First-principles data

Cl4 Cs1 Li1 Zn1 (I-4) / PBE / crystallographic density D_x 2.46 g/cm³ / E_hull (compound itself excluded from the hull) 2 meV/atom / atomization energy per atom 2.97 eV per atom